crystal & system & theory & remark & harmonic wavenumber [1/cm] \\
\hline
amorphous SiO2 with 4.1 OH per nm² & band of the Si-O stretch of O bonded to Hf and Si (mixed with the symmetric Hf-O stretch of O bonded to Hf and Si; motion of the slab's own bonds; the higher in wavenumber of 2 such; one mode per cell) at the reacting site after the step (O)2HfCl2* + H2O → (O)2HfCl(OH)* + HCl (earlier: HfCl4 binds at O-H and loses Cl as HCl, then the grafted group loses Cl as HCl to another O-H), 1.5 nm² cell & rev-vdW-DF2 & such values missed their lab check in r2SCAN+rVV10; one small patch, and a learned potential made the glass; the product may have lower forms & 1092 \\